Calculations on orthorhombic CaZn2Cu3 in Cmmm with SCAN (remark: doubtful: the k-mesh, or the interpolation on it, may be too coarse) yield an electronic density of states near the Fermi level (within about 0.2 eV) of 0.438 states/eV per atom.
With r²SCAN+rVV10, we obtain for tetragonal ordered TiTa0.5Nb0.5Ru2 in P4/mmm (-1% uniaxial strain along [110]) (remark: doubtful) an electronic density of states near the Fermi level (within about 0.2 eV) of 0.764 states/eV per atom.
Calculations on cubic Laves phase Au2Bi with r2SCAN yield an electronic density of states near the Fermi level (within about 0.2 eV) of 0.223 states/eV per atom.
Calculations on orthorhombic ordered NiGe0.5Si0.5 in Pmn21 (+2% biaxial strain in the (001) plane, other dimensions held) with LDA yield an electronic density of states near the Fermi level (within about 0.2 eV) of 0.291 states/eV per atom.
Calculations on CsCl-type LuMg with LDA yield an electronic density of states near the Fermi level (within about 0.2 eV) of 1.157 states/eV per atom and an average Fermi velocity of 3.588 10⁵ m/s.
With r2SCAN, we obtain for L12 TaRh3 an electronic density of states near the Fermi level (within about 0.2 eV) of 0.483 states/eV per atom and an average Fermi velocity of 5.674 10⁵ m/s.
With PBEsol, we obtain for orthorhombic ordered Hf0.5Ti1.5N in Amm2 an electronic density of states near the Fermi level (within about 0.2 eV) of 0.475 states/eV per atom.
Calculations on rhombohedral GeSiCSn in R3m with LDA yield an electronic density of states near the Fermi level (within about 0.2 eV) of 0.356 states/eV per atom and an average Fermi velocity of 8.563 10⁵ m/s.